Simulation summary

When HfZrN2 (P3m1) is calculated with DFT (PBE), the energy measured from that of the P-6m2 ordering with an unlike-pair fraction of 17% is -0.862 meV per atom.